Calculated properties

alpha-Al2O3 in R-3c, Al vacancy defect (VAl), charge +2, spin 3/2, about C1 symmetry, nucleus: O with 3 Al at 1.87 to 1.93 Å, with the most spin, mean of 2 alike; hybrid DFT (HSE06) (remark: a lower, rearranged state exists; the state is in doubt); smallest-magnitude principal value of the ¹⁷O hyperfine tensor 23.9 MHz; ¹⁷O A-tensor eigenvalue of intermediate magnitude 24.3 MHz; largest-magnitude principal value of the ¹⁷O hyperfine tensor -98.7 MHz; core correction A_1c to the ¹⁷O Fermi-contact hyperfine coupling 34.4 MHz